Calculated properties

Within rev-vdW-DF2, an atomically thin sheet of HfSeH2 (space group #166) (1-layer) is found to have a harmonic mean of the directional hole effective masses of 0.422 mₑ.
Ag2VPO6 (space group #12) was studied in r2SCAN (remark: doubtful), where its harmonic mean of the directional hole effective masses equals 3.076 mₑ.
Within r2SCAN, Ba2SrZr2PbO9 (space group P-3m1) (remark: doubtful) is found to have a harmonic mean of the directional hole effective masses of 1.267 mₑ.
Within PBEsol, Ga5N3As2 (space group #5) (remark: doubtful) is found to have a harmonic mean of the directional hole effective masses of 0.149 mₑ.
Al3InGe4O14 (space group #166) was studied in PBEsol (remark: doubtful), where its harmonic mean of the directional hole effective masses equals 1.040 mₑ.
Ca2ZnNAs (space group #11) was studied in N12, where its harmonic mean of the directional hole effective masses equals 0.187 mₑ.
Within r2SCAN, chalcopyrite ZnSiAs2 is found to have a harmonic mean of the directional hole effective masses of 0.193 mₑ.
B6Sb (space group #166) was studied in PBEsol+D3, where its harmonic mean of the directional hole effective masses equals 0.522 mₑ.
Within HSE06, AgAl3As2Te2 (space group P-4m2) is found to have a harmonic mean of the directional hole effective masses of 0.661 mₑ.
ScAl4N5 (space group #71) was studied in GAM, where its harmonic mean of the directional hole effective masses equals 0.474 mₑ.
InGa3Al2N6 (space group #157) was studied in LDA, where its harmonic mean of the directional hole effective masses equals 0.512 mₑ.
Within r2SCAN, Ba4Hg2AsP3 (space group #8) is found to have a harmonic mean of the directional hole effective masses of 0.312 mₑ and a ΔH_mix relative to Ba2HgAs2 (Cmc21) and Ba2HgP2 (Cmc21) of -1.129 meV atom⁻¹.
Hf5SSe8Te (space group #8) was studied in r2SCAN+rVV10, where its harmonic mean of the directional hole effective masses equals 0.281 mₑ.
Within optB86b-vdW, KNaBeGeCl6 (space group #146) is found to have a harmonic mean of the directional hole effective masses of 3.861 mₑ.
Ca4MgCdP2As2 (space group #8) was studied in PBEsol, where its harmonic mean of the directional hole effective masses equals 0.540 mₑ, its Hill-averaged shear modulus G_H equals 31.71 GPa, its E_Hill equals 78.70 GPa, its ω_max(Γ) of the simulation cell equals 350.2 cm^-1, its ΔH_mix relative to Ca2MgPAs (Cmc21) and Ca2CdPAs (Cmc21) equals 0.251 meV atom⁻¹ and its Poisson's ratio from the Hill-averaged bulk and shear moduli equals 0.241.
An atomically thin sheet of Li2UBr6 (space group #163) (1-layer) was studied in rVV10 (remark: not the ground state), where its harmonic mean of the directional hole effective masses equals 5.550 mₑ and its largest on-site spin moment equals 1.940 μB.
Cd2Zn3S4Se (space group #44) was studied in LDA, where its harmonic mean of the directional hole effective masses equals 0.323 mₑ.
LaAgOSe (space group #129) was studied in r2SCAN, where its harmonic mean of the directional hole effective masses equals 0.537 mₑ.
Within HSE06, ScGa3Al2P6 (space group #21) is found to have a harmonic mean of the directional hole effective masses of 0.490 mₑ and a ΔH_mix relative to Ga2AlP3 (C222) and Sc2AlP3 (C222) of 32.43 meV atom⁻¹.
BaCaZn4O6 (space group #12) was studied in r2SCAN (remark: doubtful), where its harmonic mean of the directional hole effective masses equals 1.073 mₑ.
Within HSE06, LaYO3 (space group #12) (remark: doubtful) is found to have a harmonic mean of the directional hole effective masses of 1.883 mₑ.
Within PBEsol, La2YIn3SeS5 (space group #8) is found to have a harmonic mean of the directional hole effective masses of 0.322 mₑ and a ΔH_mix relative to La2YIn3S6 (C2/m) and La2YIn3Se6 (C2/m) of -1.499 meV atom⁻¹.
Within PBEsol, CuSbSF2 (space group #63) is found to have a harmonic mean of the directional hole effective masses of 2.458 mₑ and an ω_max(Γ) of the simulation cell of 459.2 cm^-1.
Within LDA, SrCa5Ga4P8 (space group #5) is found to have a harmonic mean of the directional hole effective masses of 0.283 mₑ.